Calculated properties

At the r2SCAN+rVV10 level, a free-standing (100) slab of polar orthorhombic (Pca21) HfO₂ with 7 cation layers (polar axis [001], no adsorbates) (remark: not checked against measurements) shows a mean cation–anion bond length in cation layer 1 (numbered from the surface, average of the two faces) of 2.046 angstrom, a mean cation–anion bond length in cation layer 2 (numbered from the surface, average of the two faces) of 2.110 angstrom, a mean cation–anion bond length in cation layer 3 (numbered from the surface, average of the two faces) of 2.124 angstrom and a mean cation–anion bond length in cation layer 4 (numbered from the surface, average of the two faces) of 2.126 angstrom.

According to r2SCAN+rVV10, a slab model of the monoclinic Hf₀.₅Zr₀.₅O₂ (001) surface (P21/c, free-standing, 6 cation layers) (alternating Hf and Zr planes, 4 H₂O adsorbed per 27 Å² cell on each surface) (remark: not checked against measurements; some molecules are loosely bound and turn easily; sensitive to the arrangement of H) has an average bond distance in metal layer 1 counting from the face with the higher vacuum energy of 2.135 angstrom, an average bond distance in metal layer 2 counting from the face with the higher vacuum energy of 2.134 angstrom, an average bond distance in metal layer 3 counting from the face with the higher vacuum energy of 2.135 angstrom, an average bond distance in metal layer 4 counting from the face with the higher vacuum energy of 2.135 angstrom, an average bond distance in metal layer 5 counting from the face with the higher vacuum energy of 2.136 angstrom and an average bond distance in metal layer 6 counting from the face with the higher vacuum energy of 2.141 angstrom.

At the r2SCAN+rVV10 level, a free-standing (101) slab of polar orthorhombic (Pca21) ZrO₂ with 8 cation layers (spontaneous polarization along c, positive termination takes up 1 OH⁻ and negative termination 1 H⁺, both per 37 Å²) (remark: not checked against measurements) shows an average bond length d_avg in cation layer 1 counted from the face on the positive side of the polarization of 2.085 angstrom, an average bond length d_avg in cation layer 2 counted from the face on the positive side of the polarization of 2.175 angstrom, an average bond length d_avg in cation layer 3 counted from the face on the positive side of the polarization of 2.160 angstrom, an average bond length d_avg in cation layer 4 counted from the face on the positive side of the polarization of 2.150 angstrom, an average bond length d_avg in cation layer 5 counted from the face on the positive side of the polarization of 2.150 angstrom and an average bond length d_avg in cation layer 6 counted from the face on the positive side of the polarization of 2.148 angstrom.